Computed values

Q: What does hybrid DFT (HSE06) give for WRuAl₂ in Ama2, #40 (on the lattice of WRuIr2)?
A: The calculated energy band gap is 0.00 eV.

Q: What does rVV10 give for Nb₃N in P6̄m2, #187 (on the lattice of Re3N)?
A: The density of states N(E) averaged over approximately EF ± 0.2 eV is 0.761 states/eV per atom and the Fermi velocity averaged over the Fermi surface is 3.855 10⁵ m/s.

Task: estimate the SOGGA result for TiReSeTe₃ in P3m1, #156 (on the lattice of TiZrSeTe3).
Answer: density of states N(E) averaged over approximately EF ± 0.2 eV 0.632 states/eV per atom

Q: What does PET-OMAD-S (machine-learned potential) give for Sc2SeS in R3m (remark: without LO-TO splitting)?
A: The maximum zone-center phonon frequency (no LO-TO splitting) is 306 cm-1.

Task: estimate the DFT (r2SCAN) result for K₂NaInI₄ in P2/m, #10 (+1.5% uniaxial strain along [010]) (remark: without LO-TO splitting).
Answer: maximum zone-center phonon frequency (no LO-TO splitting) 130 cm-1

Q: What does DFT (r2SCAN) give for In₂NiCu in P4/mmm, #123 (on the lattice of Mg2NiCu)?
A: The ρ(300 K) is 5.9 μΩ cm.

Q: What does HSE12s give for 4H-SiC (at 10 GPa)?
A: The calculated energy band gap is 3.18 eV.
In experiments on SiC (4H, P63mc), the band gap is 3.28 eV (p-type).

Task: estimate the PET-OMat-S (machine-learned potential) result for LaCuAgGe2 in I-4m2.
Answer: isotropic shear modulus μ (Hill approximation) 45.53 GPa, E_VRH 115.9 GPa, C11 142.3 GPa, C12 47.87 GPa, C13 61.57 GPa and C33 137.8 GPa

Q: What does MACE-MPA-0 (machine-learned potential) give for MgZn2WAs4 in I-42m?
A: The lowest optical phonon frequency at Γ (imaginary shown as negative) is 33.82 cm-1.

Task: estimate the hybrid DFT (HSE06) result for Au₂SbAsS₄ in P1, #1 (-2% biaxial strain in the (010) plane).
Answer: calculated energy band gap 1.70 eV

Task: estimate the r2SCAN+D3(BJ) result for Sc₂TaNbO₈ in P2, #3 (remark: doubtful).
Answer: mh* (harmonic average over directions) 2.546 m_0

Task: estimate the hybrid DFT (HSE06) result for YFeO3 in R-3c (on the lattice of LaFeO3).
Answer: magnetization M 1.00 μB per atom

Q: What does HSE06+BSE give for Ca₃S₂Se in P3̄m1, #164?
A: The refractive index at 589 nm including excitonic effects is 2.469.

Q: What does HISS give for RuPtGaAl in F4̄3m, #216?
A: The incompressibility is 236 GPa.

Q: What does MN12-SX give for ordered Ge₀.₂₅Si₀.₇₅ in Pmmn, #59 (-1.5% biaxial strain in the (001) plane)?
A: The calculated energy band gap is 0.85 eV.

Task: estimate the hybrid DFT (HSE06) result for NbRuIrMo in Pmmm, #47.
Answer: calculated energy band gap 0.00 eV

Task: estimate the hybrid DFT (HSE06) result for Hg₂Zn₄S₃Se₃ in P3m1, #156.
Answer: calculated lowest direct bandgap 1.502 eV

Q: What does hybrid DFT (HSE06) give for BeAg₂PbSe₄ in I4̄, #82?
A: The calculated energy band gap is 0.73 eV.

Q: What does DFT (PBEsol) give for SrPbV2O8 in P-3 (on the lattice of SrGeV2O8) (remark: without LO-TO splitting)?
A: The maximum zone-center phonon frequency (no LO-TO splitting) is 991 cm-1.

Task: estimate the DFT (PBEsol) result for AuMn₂Zn in I4̄m2, #119 (remark: not the ground state).
Answer: volume per atom 14.3 A^3/atom

Task: estimate the r2SCAN+D4+SOC result for RbMgH₂F in P4/mmm, #123 (+1.5% uniaxial strain along [110]).
Answer: volume per atom 13.7 A^3/atom

Task: estimate the DFT (PBEsol) result for ZnY4Se7 in Cm.
Answer: lowest optical phonon frequency at Γ (imaginary shown as negative) 34.80 cm-1

Q: What does DFT (PBEsol) give for KTlO2 in P63/mmc?
A: The lowest optical phonon frequency at Γ (imaginary shown as negative) is 38.94 cm-1.

Task: estimate the B1WC result for Ba₂LaRuO₆ in R3̄, #148 (+2% uniaxial strain along [0001]) (remark: not the ground state).
Answer: calculated energy band gap 1.89 eV